Tb3InN (Pm-3m) by DFT-r2SCAN → phonon cut-off frequency ν_max 455 1/cm, phonon band centre 165 1/cm, Debye temperature ΘD based on the mean phonon frequency ⟨ω⟩ 317 K, largest phonon band gap 163 1/cm, E_ZPE 30.8 meV/atom, constant-volume specific heat capacity at 298 K 0.191 J/g·K
Tm₂Cu(SO₄)₂(TeO₃)₂ (P1̄) by DFT-r2SCAN → phonon cut-off frequency ν_max 1246 1/cm, maximum ωLO(Γ) 1246 1/cm, phonon band centre 426 1/cm, Debye temperature ΘD based on the mean phonon frequency ⟨ω⟩ 818 K, largest phonon band gap 215 1/cm, E_ZPE 79.3 meV/atom
mercury(I) nitrite (P2₁/c) by r²SCAN+rVV10 → phonon cut-off frequency ν_max 1425 1/cm, maximum ωLO(Γ) 1416 1/cm, phonon band centre 399 1/cm, Debye temperature ΘD based on the mean phonon frequency ⟨ω⟩ 764 K, largest phonon band gap 495 1/cm, E_ZPE 74.1 meV/atom
orthorhombic BiBO by DFT-r2SCAN → phonon cut-off frequency ν_max 1331 1/cm, maximum ωLO(Γ) 1331 1/cm, phonon band centre 608 1/cm, Debye temperature ΘD based on the mean phonon frequency ⟨ω⟩ 1167 K, largest phonon band gap 0 1/cm, E_ZPE 113.2 meV/atom
NaNb3O8 (Pmmn) by DFT-r2SCAN → phonon cut-off frequency ν_max 1003 1/cm, maximum ωLO(Γ) 1003 1/cm, phonon band centre 366 1/cm, Debye temperature ΘD based on the mean phonon frequency ⟨ω⟩ 703 K, largest phonon band gap 39 1/cm, E_ZPE 68.2 meV/atom
CuScS₂ (C2/m) by DFT-r2SCAN → phonon cut-off frequency ν_max 389 1/cm, maximum ωLO(Γ) 376 1/cm, phonon band centre 209 1/cm, Debye temperature ΘD based on the mean phonon frequency ⟨ω⟩ 402 K, largest phonon band gap 0 1/cm, E_ZPE 39.0 meV/atom
Bi₄SnSe₇ (P3̄m1) by r²SCAN+rVV10 → phonon cut-off frequency ν_max 181 1/cm, phonon band centre 101 1/cm, Debye temperature ΘD based on the mean phonon frequency ⟨ω⟩ 193 K, largest phonon band gap 0 1/cm, E_ZPE 18.7 meV/atom, constant-volume specific heat capacity at 298 K 0.194 J/g·K
AgCd2GaSe4 (Pm) by r²SCAN+rVV10 (remark: has imaginary modes; may be too low, without LO-TO splitting) → phonon cut-off frequency ν_max 265 1/cm
AlSiTe (R3̄m) by r²SCAN+rVV10 → phonon cut-off frequency ν_max 487 1/cm, phonon band centre 233 1/cm, Debye temperature ΘD based on the mean phonon frequency ⟨ω⟩ 447 K, largest phonon band gap 52 1/cm, E_ZPE 43.3 meV/atom, constant-volume specific heat capacity at 298 K 0.360 J/g·K
orthorhombic neodymium orthochromite by r²SCAN+U → phonon cut-off frequency ν_max 722 1/cm, phonon band centre 353 1/cm, Debye temperature ΘD based on the mean phonon frequency ⟨ω⟩ 678 K, largest phonon band gap 96 1/cm, E_ZPE 65.7 meV/atom, constant-volume specific heat capacity at 298 K 0.394 J/g·K
AgPtAsO₆ (P3̄1c) by DFT-r2SCAN (remark: may be too low, without LO-TO splitting) → phonon cut-off frequency ν_max 683 1/cm
Li₄Sr₃Si₂N₆ (C2/m) by DFT-r2SCAN → phonon cut-off frequency ν_max 913 1/cm, maximum ωLO(Γ) 913 1/cm, phonon band centre 402 1/cm, Debye temperature ΘD based on the mean phonon frequency ⟨ω⟩ 771 K, largest phonon band gap 18 1/cm, E_ZPE 74.7 meV/atom
wolframite-type nickel(II) molybdate (P2/c) by r²SCAN+U → phonon cut-off frequency ν_max 888 1/cm, maximum ωLO(Γ) 876 1/cm
CH₅FO₄PSc (P2₁2₁2₁) by r²SCAN+rVV10 → phonon cut-off frequency ν_max 3665 1/cm, maximum ωLO(Γ) 3665 1/cm, phonon band centre 913 1/cm, Debye temperature ΘD based on the mean phonon frequency ⟨ω⟩ 1752 K, largest phonon band gap 1376 1/cm, E_ZPE 169.8 meV/atom
PbSb2O6-type CaSb2O6 (P-31m) by DFT-r2SCAN → phonon cut-off frequency ν_max 707 1/cm, maximum ωLO(Γ) 707 1/cm, phonon band centre 390 1/cm, Debye temperature ΘD based on the mean phonon frequency ⟨ω⟩ 748 K, largest phonon band gap 82 1/cm, E_ZPE 72.5 meV/atom
Cd₂TeSe (P4̄m2) by r²SCAN+rVV10 → phonon cut-off frequency ν_max 191 1/cm, maximum ωLO(Γ) 191 1/cm, phonon band centre 112 1/cm, Debye temperature ΘD based on the mean phonon frequency ⟨ω⟩ 214 K, largest phonon band gap 0 1/cm, E_ZPE 20.8 meV/atom; vs measured: CdSe0.5Te0.5 (alloy, wurtzite, P63mc): zone-centre LO phonon 157 cm⁻¹ (single crystal, 300 K, CdTe-like mode, average of A1 and E1, far-infrared reflectivity)
AlH₂P₃O₁₀·2H₂O (P2/c) by r²SCAN+rVV10 → phonon cut-off frequency ν_max 3741 1/cm, maximum ωLO(Γ) 3741 1/cm
SmPO4 (P6422) by DFT-r2SCAN → phonon cut-off frequency ν_max 1165 1/cm, maximum ωLO(Γ) 1163 1/cm, phonon band centre 468 1/cm, Debye temperature ΘD based on the mean phonon frequency ⟨ω⟩ 898 K, largest phonon band gap 322 1/cm, E_ZPE 87.1 meV/atom
AgInTeSe (I2₁2₁2₁) by r²SCAN+rVV10 → phonon cut-off frequency ν_max 211 1/cm, maximum ωLO(Γ) 211 1/cm, phonon band centre 111 1/cm, Debye temperature ΘD based on the mean phonon frequency ⟨ω⟩ 214 K, largest phonon band gap 11 1/cm, E_ZPE 20.7 meV/atom
CdSnSbAs (I2₁2₁2₁) by r²SCAN+rVV10 (remark: may be too low, without LO-TO splitting) → phonon cut-off frequency ν_max 216 1/cm
BaYMn₂O₅ (P4/nmm) by r²SCAN+U (remark: may be too low, without LO-TO splitting) → phonon cut-off frequency ν_max 597 1/cm
GaV₃O₉ (C2/c) by DFT-r2SCAN → phonon cut-off frequency ν_max 1054 1/cm, maximum ωLO(Γ) 1054 1/cm
GeTeSe (Immm) by r²SCAN+rVV10 → phonon cut-off frequency ν_max 287 1/cm, phonon band centre 133 1/cm, Debye temperature ΘD based on the mean phonon frequency ⟨ω⟩ 255 K, largest phonon band gap 37 1/cm, E_ZPE 24.7 meV/atom, constant-volume specific heat capacity at 298 K 0.256 J/g·K
ZrGeSeS₃ (Cmc2₁) by r²SCAN+rVV10 → phonon cut-off frequency ν_max 525 1/cm, maximum ωLO(Γ) 525 1/cm, phonon band centre 213 1/cm, Debye temperature ΘD based on the mean phonon frequency ⟨ω⟩ 408 K, largest phonon band gap 157 1/cm, E_ZPE 39.6 meV/atom